Simulation summary

formula & space group & system & method & a-axis phonon thermal conductivity κph [W m-1 K-1] & κL along b [W m-1 K-1] & lattice thermal conductivity along the c axis [W m-1 K-1] \\
\hline
La₅B₄N₉ & Pbcm & at 300 kelvin & DFT (r2SCAN) & 1.8 & 1.9 & 2.2 \\